DFT results

We ran GGA-PBEsol on Cu2TlCsBr3Cl [P1] and found that its mean electronic relative permittivity is 3.832 and its long-wavelength refractive index (mean over directions) is 1.958.
When rutile TiO2 [P42/mnm] is calculated with r²SCAN, the mean electronic relative permittivity is 6.997, the long-wavelength refractive index (mean over directions) is 2.645 and the birefringence (extraordinary less ordinary index) is 0.229. When it is measured, the electronic permittivity is 7.33 (rutile, low temperature), the refractive index is 2.7 (rutile, pigment) and the size of the birefringence is 0.287 (rutile, visible).
When AlBiCaO4 [C2/m] is calculated with GGA-PBEsol, the mean electronic relative permittivity is 3.930 and the long-wavelength refractive index (mean over directions) is 1.982.
When Sr6Al4AsP7 [P1] is calculated with GGA-PBEsol (remark: doubtful), the mean electronic relative permittivity is 8.707 and the long-wavelength refractive index (mean over directions) is 2.951.
We ran GGA-PBEsol on Bi2O2S [Pnnm] (at 8 GPa) (remark: doubtful) and found that its mean electronic relative permittivity is 11.32 and its long-wavelength refractive index (mean over directions) is 3.365.
When ScSb2S4Br [C2/m] is calculated with r²SCAN, the mean electronic relative permittivity is 8.243 and the long-wavelength refractive index (mean over directions) is 2.871.
We ran GGA-PBEsol on ZnCu2ICl3 [Cm] and found that its mean electronic relative permittivity is 4.586 and its long-wavelength refractive index (mean over directions) is 2.141.
We ran r²SCAN on KRb2Sc3Te6 [Cm] and found that its mean electronic relative permittivity is 6.905 and its long-wavelength refractive index (mean over directions) is 2.628.
When HgYCsBr6 [P312] (at 1 GPa) is calculated with LDA, the mean electronic relative permittivity is 3.653, the long-wavelength refractive index (mean over directions) is 1.911 and the birefringence (extraordinary less ordinary index) is -0.167.
When InBr [Fm-3m] is calculated with r²SCAN, the mean electronic relative permittivity is 5.861, the long-wavelength refractive index (mean over directions) is 2.421 and the birefringence (extraordinary less ordinary index) is 0.000. Experiment gives InBr (Cmcm) an electronic permittivity of 6.5.
We ran r²SCAN on MoZnO4 [P21/c] (-1% biaxial strain in the (001) plane) and found that its mean electronic relative permittivity is 2.323 and its long-wavelength refractive index (mean over directions) is 1.524.
When Hf3TiRh4Bi4 [P-43m] is calculated with GGA-PBEsol (remark: doubtful), the mean electronic relative permittivity is 20.76 and the long-wavelength refractive index (mean over directions) is 4.556.